At the DFT-LDA level, the (11-20) surface of Sr2PdCuAs2 (space group P-6m2) (6.3 Å film) (remark: doubtful: it includes the strain energy of another functional's geometry) shows a surface energy of 1.24 J/m2. At the PET-OMat-S (machine-learned potential) level, ZnTi8(100) (space group No. 139) (8.6 Å film) shows a surface energy of 1.91 J/m2.